Simulation summary

## cubic NbRuFeIn [F-43m], (001)-plane biaxial strain: +1.5%
LDA results
calculated band gap: 0.00 eV